| Formula | Space group | Case | Theory | Result |
|---|---|---|---|---|
| tetragonal LiYS2 | No. 141 | neutral Li antisite on the Y site, 32-atom cell | HSE | calculated largest spacing between adjacent energy levels near the Fermi level 2.717 eV; calculated energy separation between the highest filled and lowest empty states 0.000 eV; net spin magnetization integrated over the cell 2 Bohr magnetons; highest spin magnetic moment among all atomic sites 0.158 Bohr magnetons |
| monoclinic Nb2WS5Se | No. 8 | neutral W vacancy, 36-atom cell, from the pure elements | r2SCAN+D3(BJ) | formation energy 5.51 eV |